{"compound": "initially clean Mo(100) surface with N at a coverage of 2.5 × 10¹⁴ cm⁻²", "system": "recoil ejection of N from the surface, momentum imparted along the outward normal to the topmost atom, N, held to the surface by 5 N-Mo bonds, 0.79 nm² surface cell at 0 K", "method": "r2SCAN", "mean nitrogen-molybdenum bond length to the surface before the kick [Å]": 2.18, "net atomic charge from Bader analysis of the N atom about to be kicked [e]": -1.32, "mean Bader charge on the bonded Mo neighbors before the kick [e]": 0.31}
{"compound": "wurtzite ZnO", "space_group": "P6₃mc, No. 186", "system": "Ga_Zn-Cu_Zn complex, charge +1, spin 1/2, about C1 symmetry, nucleus: Zn with 4 O at 1.96 to 1.99 Å, 3.17 Å from the atom with the most spin", "method": "HSE06", "remark": "the isotropic part lacks core polarization", "zinc-67 hyperfine interaction along the principal axis of weakest coupling [MHz]": -1.29, "principal component of A(⁶⁷Zn) with the second-largest absolute value [MHz]": -1.46, "⁶⁷Zn principal hyperfine coupling constant (largest in magnitude) [MHz]": -1.98}
{"compound": "P42/nmc-phase ZrO₂ whose cation sites are 6.25% Sr and whose O sites are 3.12% vacant, the vacancies compensating the dopant", "system": "epitaxially strained to the (111) plane of the polar phase at +2% biaxial strain, in its own lowest-energy orientation, single Zr₃₀Sr₂O₆₂ SQS", "method": "r2SCAN+rVV10", "average in-plane normal stress, (σ1 + σ2)/2, tension positive [GPa]": 3.8}
{"compound": "Si(100)-(2×1), with one F on each dimer atom", "system": "O atom (bonded to C and Al, and to Si of the surface) of intact adsorbed AlMe2(OiPr), coverage 0.85 per nm²", "method": "r2SCAN on r2SCAN+rVV10 geometries", "remark": "at best metastable, as a reacted form is lower", "ground-state Bader charge of O [e]": -1.43, "q_Bader(O) with the core hole (hole charge included) [e]": -0.87, "extra electrons in the adsorbate's Bader volumes with the core hole relative to the ground state (overestimate of charge transfer)": 0.17}
{"compound": "amorphous phase of In-Ga-Zn-O with 1:3:2 cation stoichiometry", "system": "O atom (bonded to 1 In and 2 Ga; 2.55 Å from the defect) at an O vacancy with one H 2.1 Å away (charge -1; as H on metal; the missing O was bonded to 1 In, 1 Ga and 1 Zn; the metals nearest to the vacant site are Zn at 1.5 Å, Ga at 1.6 Å, In at 2.4 Å, Ga at 3.1 Å and Zn at 3.3 Å)", "method": "HSE06 on r2SCAN geometries", "remark": "such values missed their lab check; a learned potential made the glass; the structure isn't a minimum in HSE06; metals trap two of the electrons, and in HSE06 such forms are almost never as stable as charge +1", "¹⁷O quadrupole coupling constant (C_Q) [MHz]": 5.57}
{"compound": "amorphous In-Ga-O with In:Ga = 1:5", "system": "O atom (neighbours Ga at 1.82 Å (which has 4 O), Ga at 1.89 Å (5 O), In at 2.14 Å (6 O)), defect-free quenched configuration #6, spectral broadening 1 eV, measured ZnO peak used as the energy calibration standard", "method": "r2SCAN with half a core hole", "remark": "such values missed their lab check; a learned potential made the glass", "O K-edge onset energy (σ = 0.25 Mb) [eV]": 532.57, "center of mass of the O K-edge XAS spectrum between 528 and 548 eV [eV]": 539.28, "energy position of peak 1 of 3 in the O K-edge X-ray absorption near-edge structure [eV]": 534.4, "energy position of oxygen K-edge XANES peak 2 of 3 [eV]": 536.4, "O K-edge photoabsorption peak location (no. 3 of 3) [eV]": 538.9}
{"compound": "amorphous Ta₂O₅ with 4.7 OH groups/nm²", "system": "C atom (in C8H20N2OTa; bonded to N and 3 C) of the adsorbed product of the step O-Ta(NtBu)(NEt2)2* + H2O → O-Ta(NtBu)(NEt2)(OH)* + HNEt2 (earlier: Ta(NtBu)(NEt2)3 binds at O-H and loses NEt2 as HNEt2), adsorbed at a surface density of 0.79 × 10¹⁴ per cm²", "method": "r2SCAN on r2SCAN+rVV10 geometries", "remark": "one small patch, and a learned potential made the glass; the surface is metastable, as it has a lower form; the product may have lower forms", "ground-state Bader charge of C [e]": 0.48, "q_Bader(C) with the core hole (hole charge included) [e]": -0.67, "extra electrons in the adsorbate's Bader volumes with the core hole relative to the ground state (overestimate of charge transfer)": 0.10}
{"compound": "CHCHCCHCHCC* dissociation to CHCHCCHCH* + C2* on NiAl(100)-Al", "method": "r2SCAN+rVV10//rev-vdW-DF2", "remark": "the same calculation in rev-vdW-DF2 missed its lab check", "barrier height from the adsorbed reactant to the transition state [eV]": 1.27}
{"compound": "tetragonal Ti₂CN", "space_group": "I4₁/amd, No. 141", "system": "V_C–B complex, B neighboring 6 Ti, incl. C vacancy formation, μ_B from B₂H₆ with H₂ as product, μ_C from pure C", "method": "RPBE on rescaled r2SCAN geometries", "remark": "not checked against measurements", "dissolution energy neglecting zero-point vibrations [eV]": 1.02, "solution energy including r2SCAN zero-point energy [eV]": 0.71}
{"compound": "hydroxylated (1̄11) face of monoclinic-phase HfO₂ with singly coordinated OH at 2.3 nm⁻² and bridging OH at 2.3 nm⁻²", "system": "band of the wag of CH2 bonded to C and Ga (mixed with the rock of CH3 bonded to C; 2 modes per cell) at the reacting site after the step O-H* + GaEt3 → O-GaEt2* + C2H6, lateral cell size 1.3 nm²", "method": "rev-vdW-DF2", "remark": "such values missed their lab check in r2SCAN+rVV10; the product may have lower forms", "intensity-weighted centroid of the harmonic frequencies [cm-1]": 1185}
{"compound": "monoclinic InGaZnO₄", "space_group": "P2/m, No. 10", "system": "Va_Ga-Zn_Ga complex, cation-ordered structure, total magnetic moment 0 μB for q = -2 and 1 μB for q = -3, metastable configuration at q = -2", "method": "HISS", "remark": "one charge is never the lowest (negative U); may be a broken-symmetry spin state; the pair isn't bound at some charges; this method missed its lab check", "(3-/2-) triple acceptor level above the valence band [eV]": 2.09, "(3-/2-) triple acceptor level below the conduction band [eV]": 1.96}
{"compound": "thermal ALD of TiSi2 on Si/Ti-terminated C54-TiSi2(131) (axes a < b < c) from TiF4, then Si3H8", "system": "doses: 10 Pa for 2 s then 100 Pa for 10 s, with 5 s purges", "method": "a mean-field microkinetic model on RPBE//rev-vdW-DF2 (worse than guessing on published processes)", "remark": "this model missed its lab check; some by-products' volatility is assumed; no growth of TiSi2; that may be false, as this functional puts deposition too far uphill", "net growth per cycle of silicon at a deposition temperature of 100 °C [atoms/nm²]": 0.00, "net growth per cycle of titanium at a deposition temperature of 100 °C [atoms/nm²]": 0.00, "net growth per cycle of silicon at a deposition temperature of 200 °C [atoms/nm²]": 0.00, "net growth per cycle of titanium at a deposition temperature of 200 °C [atoms/nm²]": 0.00, "net growth per cycle of silicon at a deposition temperature of 300 °C [atoms/nm²]": 0.00, "net growth per cycle of titanium at a deposition temperature of 300 °C [atoms/nm²]": 0.00}
{"compound": "alpha-quartz GeO₂", "system": "F_O defect, total spin moment of 1 μB in the 0 charge state and 0 μB in the -1 charge state, with a metastable structure in the 0 charge state", "method": "r2SCAN + one-dimensional multiphonon theory with HSE06 coupling", "remark": "one charge is never the lowest (negative U); it has rearranged away from the named sites; the carrier moves to other atoms on the way, and a lower barrier may exist; one vibration describes it poorly; other routes probably dominate; near or past the s-wave limit, so it only shows fast capture; depends on where the coupling is taken; such values missed their lab check badly, and real capture can be far faster", "hole capture cross section by direct multiphonon emission at 300 K for the defect in charge state -1 [cm²]": 7.5e-15}
{"compound": "pristine (101̄0) face of GaN", "system": "ordered monolayer of the phosphonic acid C7H9O3P (R-PO(OH)2 → RPO3H* + H*, R = benzyl, H* on a surface anion), 4.06 molecules/nm², 2 per cell", "method": "BEEF-vdW on rev-vdW-DF2 geometries", "remark": "not checked against measurements; protons moved, so the layer isn't quite the equation's product", "energy change per molecule on reaction of the gas with the uncoated surface (negative if energy is released) [eV]": -4.16}
{"compound": "wet-etch hydrolysis of the Si-N bond in the nitride cluster model Si(NH₂)₃-N(SiH₃)₂ of silicon nitride by water with acetic acid help", "system": "3 extra explicit H2O, [etchant] = 1 M, associative pathway", "method": "ωB97M-V/SMD//B3LYP-D4", "remark": "this method missed its lab check", "ΔG of the product complex vs. separated reactants (25 °C) [kJ/mol]": -83.3}
{"compound": "AlN(0001) with 75% F coverage relative to the top-layer Al sites", "system": "surface F atom (bonded to Al; 0.1 Å below the adsorbate-free surface's top heavy atom; one of 5 alike) beside intact adsorbed pyridine, adsorbed at a surface density of 1.00 × 10¹⁴ per cm²", "method": "HSE06 ΔSCF on r2SCAN+rVV10 geometries", "remark": "its lab check passed, but had no case like this; the slab has an unscreened polarization field; the slab's own field lowers the top's lines by roughly 0.55 eV against the substrate's; a bond of the surface opens", "F 1s binding energy (referenced to the vacuum level of the adsorbate-free surface, calibrated to one measured line) [eV]": 690.14}
{"compound": "zinc-blende AlP", "space_group": "F-43m", "system": "I on P's site, with the pure elements as reservoirs", "method": "r2SCAN with HSE06 band edges", "remark": "not converged with the cell's size; not checked against measurements", "formation energy for EF in the middle of the band gap [eV]": 1.90, "equilibrium charge state for a mid-gap Fermi level [e]": 2}
{"compound": "gaseous As(NEtMe)2(OH)", "system": "name: bis(ethylmethylamino)(hydroxy)arsine", "method": "ωB97M-V without VV10//ωB97X-D3(BJ)", "remark": "not checked against measurements", "mean static electronic polarisability [Å^3]": 19.3}
{"compound": "gaseous LaFCl2", "system": "name: dichlorofluorolanthanum", "method": "binary-encounter-Bethe (BEB) theory on G0W0 levels//ωB97X-D3(BJ)", "remark": "not checked against measurements", "total electron ionization (EI) cross-section maximum [Å²]": 13.4, "electron energy at the peak of the ionisation cross section [eV]": 72}
{"compound": "two-layer MoSSe stack with atomic planes Se, Mo, S, S, Mo, Se from bottom to top, under interlayer sliding from AbA BcB into AbA CaC stacking", "system": "under +4% biaxial strain, stacking listed bottom to top, anions in uppercase", "method": "LDA", "remark": "the same calculation in r2SCAN+rVV10 missed its lab check; rough, as the gap is nearly or fully closed", "FK-model width of a shear domain boundary [nm]": 2.97}
{"compound": "amorphous phase of In-Ga-Zn-O with 4:1:1 cation stoichiometry", "system": "O atom (neighbours Zn at 1.96 Å (which has 4 O), In at 2.12 Å (5 O), In at 2.20 Å (6 O), In at 2.24 Å (5 O)), quench 5, defect-free, rearranged to lower energy, 1 eV broadening, energies calibrated to expt. ZnO peak", "method": "LAK with a full core hole on r2SCAN geometries", "remark": "such values missed their lab check; a learned potential made the glass", "O K-edge onset energy (σ = 0.25 Mb) [eV]": 531.89, "center of mass of the O K-edge XAS spectrum between 528 and 548 eV [eV]": 538.24, "energy position of peak 1 of 2 in the O K-edge X-ray absorption near-edge structure [eV]": 533.4, "energy position of oxygen K-edge XANES peak 2 of 2 [eV]": 537.8}
{"compound": "SiO₂/Si₀.₅Ge₀.₅(001) strained to Si", "system": "Si atom (bonded to 2 Si at 2.31 to 2.34 Å and 1 Ge at 2.44 Å; 0.0 Å from the defect's centre; 0.7 Å into the Si0.5Ge0.5 from the interface) at a Si dangling bond (backed by two Si and one Ge, a centre of the Pb family) (charge -1; 0.7 Å into the Si0.5Ge0.5 from the interface) in a stack", "method": "HSE06 ΔSCF", "remark": "atoms' shifts narrowly missed their lab check; one small model of the interface; the alloy is an ordered stand-in; the frozen core made Si's shifts 12% too large in test molecules", "Si 2p BE shift vs. the same atom without the defect [eV]": -1.44}
{"compound": "fluorinated bixbyite-phase Y₂O₃(111), surface F density 9.3 nm⁻²", "system": "etch step *YF2 + *O + HF(g) + H2O(g) → *YF2-F + *O-H + H2O(g) (HF splitting its H-F bond over YF2 and O, with H2O as the proton's relay), initial Y coordination: O at 2.20, O at 2.22, O at 2.28, O at 2.33, F at 2.29, F at 2.38 Å, lateral cell area 1.94 nm²", "method": "RPBE//r2SCAN+rVV10", "remark": "not checked against measurements; no saddle was found; the barrier from the intact adsorbed state is unknown; the surface has many forms, and lower ones may exist", "overall Ea (max. rise from any state to a later one, incl. desorption) [eV]": 0.36}
{"compound": "amorphous phase of In-Ga-Zn-O with 10:1:1 cation stoichiometry", "system": "O atom (bonded to 3 In and 1 Ga at 1.85 to 2.38 Å), quenched structure 5, no defects", "method": "HSE06 on r2SCAN geometries", "remark": "such values missed their lab check; a learned potential made the glass", "¹⁷O quadrupole coupling constant (C_Q) [MHz]": -3.94}
{"compound": "single W adatom on Ta(110) with Mn in a quarter of its top layer", "method": "transition-state theory on PBEsol", "remark": "not checked against measurements; a lower site may have been missed; the clean slab's structure differs between functionals; the added element's arrangement is assumed", "surface-diffusion hop rate per path, lowest-barrier direction, 25 °C [s⁻¹]": 3.8e-23, "surface-diffusion hop rate per path, lowest-barrier direction, 100 °C [s⁻¹]": 3.9e-16, "surface-diffusion hop rate per path, lowest-barrier direction, 250 °C [s⁻¹]": 3.9e-08, "surface-diffusion hop rate per path, lowest-barrier direction, 400 °C [s⁻¹]": 0.0010}
{"compound": "amorphous Ta₂N with one added Au atom", "system": "relaxed from the largest voids, site-averaged", "method": "PBEsol on r2SCAN geometries", "remark": "the same calculation in r2SCAN missed its lab check; a learned potential made the glass; other atoms move most in some hops; an estimate, as the glass settled further at some sites; some hops don't start from their lowest state; single hops understate the barrier to diffusion", "dissolution energy at the saddle point of the lowest-barrier hop, relative to bulk Au [eV]": 2.18}
{"compound": "α-Al₂O₃", "space_group": "R3̄c, No. 167", "system": "Si_Al-N_O complex, charge -1, spin 1/2, about C1 symmetry, nucleus: O with 1 Si at 1.76 Å and 3 Al at 1.88 to 2.07 Å, 1.76 Å from the atom with the most spin, mean of 2 alike", "method": "PBEsol on HSE06 geometries", "remark": "this charge is never the stable one", "a_iso(¹⁷O) [MHz]": -110, "¹⁷O dipolar hyperfine coupling T (A∥ = a_iso + 2T) [MHz]": -7.06, "Voronoi atomic spin population ρ [electrons]": 0.056}
{"compound": "one Sr atom on free-standing pristine monolayer GaSe", "method": "RPBE on r2SCAN+rVV10 geometries", "remark": "not checked against measurements", "energy barrier for passing through the monolayer from the landing site [eV]": 2.40}
{"compound": "Mg atom occupying an Ta site in amorphous Ir₄₅Ta₅₅", "system": "averaged over sites", "method": "r2SCAN", "remark": "not checked against measurements; a learned potential made the glass; only 2 sites gave a value", "substitutional energy with respect to bulk magnesium and bulk tantalum [eV]": 0.91}
{"compound": "bare, unpassivated (100) MgO", "system": "F atom (bonded to B) of intact adsorbed BF3, adsorbed at a surface density of 0.71 × 10¹⁴ per cm²", "method": "r2SCAN on r2SCAN+rVV10 geometries", "ground-state Bader charge of F [e]": -0.86, "q_Bader(F) with the core hole (hole charge included) [e]": -0.02, "extra electrons in the adsorbate's Bader volumes with the core hole relative to the ground state (overestimate of charge transfer)": 0.12}
{"compound": "O-site F in amorphous Ga-Zn mixed oxide ([Ga]:[Zn] = 1:5)", "system": "mean for 3 sites with 1 gallium and 2 zinc next to the oxygen being replaced", "method": "HSE06", "remark": "a learned potential made the glass; not checked against measurements", "Fermi level, counted upwards from the conduction band minimum, at which the ion takes two electrons and parts into a neutral O vacancy and a distant ion (charge +1) [eV]": 0.29}
{"compound": "baddeleyite (ZrO₂)", "system": "Ti_Zr-Hf_Zr complex, net charge 0 e", "method": "r2SCAN", "Q_Zr (Bader, single atom at r = 4.5 Å from the defect centre) [e]": 2.66, "Q_Zr (Bader, single atom at r = 4.6 Å from the defect centre) [e]": 2.66, "Q_O (Bader, single atom at r = 6.0 Å from the defect centre) [e]": -1.36}